Calculated properties

Compound, Space group, System, Functional, Remark, Result
vanadium ruthenium silicide VRu2Si, P4/mmm, -, SCAN+rVV10, -, volume per atom 13 A^3/atom
BaLiOH, P4/nmm, -, SevenNet-l3i5 (machine-learned potential), -, enthalpy of formation -1.4 eV atom⁻¹
chromium silver selenide CrAgSe4, P2/m, -, HSE06 hybrid DFT, -, volume per atom 23 A^3/atom
intermetallic Pd3RhCo6, Amm2, -, DFT (PBEsol), -, average distance between Pd and its 12 nearest neighbours 2.665 Å
indium(I) selenide, P-3m1, "biaxially strained by -1.5% in the (11-20) plane, cell otherwise fixed", r2SCAN meta-GGA, -, lowest q = 0 optical phonon frequency ν_opt (minus sign if imaginary) 80.71 cm⁻¹
Au4SbPBi2, I-4, -, r2SCAN meta-GGA, -, crystallographic density Dx 11.06 g/cm^3; mean distance to the closest neighbouring atom 2.526 Å; lattice parameter along the a axis 5.066 Å; cell parameter along the c axis 15.89 Å; Au-site bond length averaged over the 4 nearest neighbours 2.689 Å
intermetallic HfZr2, P-6m2, -, SCAN, -, volume per atom 22 A^3/atom
intermetallic Nb5Ru, Cmmm, -, HSE06 hybrid DFT, without LO-TO splitting, top zone-centre optical mode 256 cm⁻¹
intermetallic MgHfCu4, F-43m, -, optPBE-vdW, without LO-TO splitting, top zone-centre optical mode 303 cm⁻¹
silver manganese gallium telluride AgMn2GaTe4, I-42m, -, SevenNet-l3i5 (machine-learned potential), -, Voigt–Reuss–Hill shear modulus 13.41 GPa; Hill Young's modulus EH 36.26 GPa; VRH Poisson's ratio 0.352; longitudinal sound velocity vl (polycrystalline) 3.367 km/s; polycrystalline transverse sound velocity 1.610 km/s; θD^el 169.8 K
HgCP2, P21/c, -, DFT-LDA, doubtful: it includes the strain energy of another functional's geometry, enthalpy of formation 0.7 eV atom⁻¹
Nb2WSi6, C222, -, PET-MAD-S 1.6 (machine-learned potential), -, incompressibility 180 GPa
SnAu2STe2, P3m1, using the In2SnSTe2 cell parameters, SG4, "doubtful: a control may not isolate what it is meant to, or may not be quite as described", DOS near EF (about ±0.2 eV) 0.556 states/eV per atom
intermetallic TaNb2, Cmcm, -, r2SCAN meta-GGA, -, lowest q = 0 optical phonon frequency ν_opt (minus sign if imaginary) 92.15 cm⁻¹
InGa2AlAs4, I-42m, -, rVV10, -, volume per atom 25 A^3/atom
GaCuSiO4, Imma, -, r2SCAN meta-GGA, -, crystallographic density Dx 5.527 g/cm^3; mean distance to the closest neighbouring atom 1.747 Å; lattice parameter along the a axis 5.538 Å; lattice constant b 6.244 Å; cell parameter along the c axis 7.832 Å; Ga-site bond length averaged over the 6 nearest neighbours 2.047 Å
CsRbCa2Sb2, P4mm, -, MS0, -, average electron effective mass 0.64 m₀
MgSnF6, R-3, -, DFT (PBEsol), -, ε(0) 5
Au2BrI, P-421m, -0.5% strain applied along the [110] axis, HSE06+D3(BJ), -, lowest q = 0 optical phonon frequency ν_opt (minus sign if imaginary) 23.51 cm⁻¹
Zn2GeSiN4, I-42m, -1% uniaxial strain along [001], DFT (PBEsol), -, lowest q = 0 optical phonon frequency ν_opt (minus sign if imaginary) 182.0 cm⁻¹
γ-gallium selenide, -, -0.8% strain applied along the [11-20] axis, HSE06+D3, -, average transverse strain 0.234 %
CGe2Si5, I-42m, +2.25% [110]/[001] shear strain, TASK, -, theoretical Eg 0.5 eV
SnHf2SSe5, Cm, "uniaxial strain ∥ [010]: +3%, transverse dimensions constant", PET-OMat-S+D3(BJ) (machine-learned potential), -, lowest q = 0 optical phonon frequency ν_opt (minus sign if imaginary) 43.09 cm⁻¹
Ga4NP3, P-4m2, -, SG4, -, enthalpy of formation -0.3 eV atom⁻¹